Calculated properties

r²SCAN predicts that the (011) surface of Nb3SnH in Ama2 has a surface energy of 2.0 J/m².
r²SCAN predicts that tetragonal Fe2NiB(130) in I-4, #82 has a surface energy of 2.5 J/m².
r²SCAN+rVV10 gives rhombohedral ordered Sn0.25Ge0.75Te(11-20) in R3m, #160 a surface energy of 0.4 J/m².
r²SCAN gives orthorhombic Ca3Cu3Ga8(013) in Immm, #71 a surface energy of 1.0 J/m².
r²SCAN gives monoclinic Ta4BS5(100) in C2/m, #12 a surface energy of 0.3 J/m².
r²SCAN predicts that rhombohedral Fe4Co3(10-11) in R-3m, #166 has a surface energy of 2.8 J/m².
r²SCAN gives orthorhombic La3AlS6(021) in Cmc21, #36 a surface energy of 0.6 J/m².
r²SCAN gives orthorhombic CaCu4Ag(110) in Cmmm, #65 a surface energy of 1.2 J/m².
r²SCAN gives tetragonal HfNi12Ga3(112) in P4/mmm, #123 a surface energy of 2.2 J/m².
r²SCAN predicts that tetragonal Hf2Ga(312) in I4/mcm, #140 has a surface energy of 2.0 J/m².
r²SCAN gives hexagonal Zr6FeAl2(11-20) in P-62m, #189 a surface energy of 1.7 J/m².
r²SCAN gives orthorhombic Y3Ni2Al9(011) in Immm, #71 (no spin) a surface energy of 1.4 J/m².
r²SCAN+rVV10 predicts that rhombohedral Hg3In2Se3S3(10-14) in R3, #146 has a surface energy of 0.5 J/m².
r²SCAN gives tetragonal Ba3YMg4(111) in P4/mmm, #123 a surface energy of 0.6 J/m².
r²SCAN gives the (01-1) surface of NaAg23S8F8 in P1 a surface energy of 0.4 J/m².
r²SCAN predicts that tetragonal ordered Mg0.25Cd0.25Zn0.5S(103) in I-42m, #121 has a surface energy of 0.7 J/m².
r²SCAN predicts that alpha-disodium molybdate(110) has a surface energy of 0.6 J/m².
r²SCAN gives rhombohedral RuSi15N32(0001) in R-3, #148 a surface energy of 3.4 J/m².
r²SCAN predicts that tetragonal Ba8Ta7ReO16N8(211) in P4mm, #99 has a surface energy of 1.2 J/m².
r²SCAN+rVV10 predicts that hexagonal BaCu2Al3(21-30) in P6/mmm, #191 has a surface energy of 1.1 J/m².
r²SCAN+U+rVV10 predicts that dittmarite-type KMnPO4·H2O(130) has a surface energy of 0.6 J/m².
r²SCAN+rVV10 gives tetragonal AgCuZnSiTe4(101) in I-4, #82 a surface energy of 0.5 J/m².
r²SCAN+rVV10 predicts that orthorhombic PrAsTe(102) in Pnma, #62 has a surface energy of 0.9 J/m².
r²SCAN gives the (201) surface of Zn2Te3O8 in C2/c a surface energy of 0.4 J/m².
r²SCAN gives the (11-20) surface of Zr4Al3 in P6/mmm a surface energy of 1.9 J/m².
r²SCAN+rVV10 gives triclinic Ag8PtIn7Te8Se8(111) in P1, #1 a surface energy of 0.4 J/m².
r²SCAN+rVV10 gives rhombohedral CuSbS3(0001) in R-3, #148 a surface energy of 0.2 J/m².
r²SCAN+rVV10 gives the (10-17) surface of Nb2Cr2C3 in R-3m a surface energy of 2.0 J/m².
r²SCAN+rVV10 gives cubic Nd2MgSe4(100) in Fd-3m, #227 (remark: may be polar) a surface energy of 0.8 J/m².
r²SCAN+rVV10 predicts that the (111) surface of half-Heusler HfNiSn in F-43m (no spin) has a surface energy of 2.2 J/m².
r²SCAN predicts that triclinic Na7Sr8Mn8CoH48(01-1) in P1, #1 (remark: may be polar) has a surface energy of 0.4 J/m².
r²SCAN predicts that the (113) surface of W4Re in Fmmm has a surface energy of 3.6 J/m².